{"formula": "free pair of neutral aluminum and scandium atoms", "case": "head-on approach along the lowest potential curve found, at the stated c.m. energy", "xc": "scalar-relativistic CCSD(T)", "remark": "not checked against measurements", "internuclear separation at closest approach for E = 1000 eV [angstrom]": 0.4266, "internuclear separation at closest approach for E = 3000 eV [angstrom]": 0.2689}
{"formula": "silicon-I", "case": "Zn–Zn defect pair (ZnSi–ZnSi), charge +1, spin 1/2, about C2h symmetry, nucleus: Si with 3 Si at 2.33 to 2.36 Å and 1 Zn at 2.41 Å, 4.05 Å from the atom with the most spin, mean of 4 alike", "xc": "HSE06", "remark": "probably depends on the cell's size; sensitive to the k-mesh", "atomic spin population (Voronoi partitioning) [electrons]": 0.037, "PAW-sphere s spin population of the atom [electrons]": 0.001, "p-orbital spin population in the atom's PAW sphere [electrons]": 0.016, "integrated d spin density inside the atomic PAW sphere [electrons]": 0.001}